Crystal, Case, Method, Remark, Energy of the initial state relative to the neutral passivated site alone and H2O in the gas [eV], Energy of the final state relative to the neutral passivated site alone and H2O in the gas [eV]
a Ga dangling bond (backed by three N) near the interface of SiO2 on the polar faces of Al0.25Ga0.75N, "0.6 Å into the Al0.25Ga0.75N from interface 1, the metal face, (0001), of Al0.25Ga0.75N against SiO2, total charge 0, reaction: among the atoms of Ga-H + H2O, a step that breaks Ga-H, Ga-O and O-H and forms Al-O, Ga-O and H-H", HSE06, one path at one site in one model; may include a change elsewhere in the stack; not checked against measurements, -1.37, -0.33